{"formula": "monoclinic HfO2", "sg": "P21/c", "case": "Si on Hf's site next to a vacancy of O, on the O site with 3 Hf neighbours at a mean 2.08 Å, net spin 1 μB at charge +1 and 0 μB at charge 0, in a metastable form at charge +1", "xc": "DD-r2SCAN", "remark": "one charge is never the lowest (negative U); such values missed their lab check", "photoluminescence linewidth at 0 K for recombination of a conduction-band electron with the defect in charge state +1 [eV]": 0.55}